Calculated properties

When BiGaSeO6 (P-31c) is calculated with DFT (r2SCAN), the average vibrational frequency of the bismuth atoms is 90 1/cm, the average vibrational frequency of the gallium atoms is 239 1/cm, the average vibrational frequency of the selenium atoms is 323 1/cm and the average vibrational frequency of the oxygen atoms is 455 1/cm.